| crystal | symmetry | case | functional | remark | apparent carrier density from the size of the mean Hall coefficient at 295 K [×10²² cm⁻³] | Hall mobility at 295 K per nm of mean free path [cm²/(V s)] |
|---|---|---|---|---|---|---|
| Ru2Si | Pnma, #62 | r2SCAN structure, axes b < a < c | LAK + Boltzmann transport with a constant mean free path | the same calculation in r2SCAN missed its lab check | 7.25 | 0.694 |
| RbCu4S3 | P4/mmm | r2SCAN structure | PBEsol + Boltzmann transport with a constant mean free path | the same calculation in r2SCAN missed its lab check; so anisotropic that a polycrystal's value can lie far from the mean | 0.612 | 3.40 |
| La7Os4C9 | C2/m, #12 | r2SCAN structure, axes b < c < a | HSE06 + Boltzmann transport with a constant mean free path | the same calculation in r2SCAN missed its lab check | 0.699 | 1.27 |
| YNi2P2 | I4/mmm, #139 | r2SCAN structure | r2SCAN + Boltzmann transport with a constant mean free path | this method missed its lab check | 2.12 | 1.88 |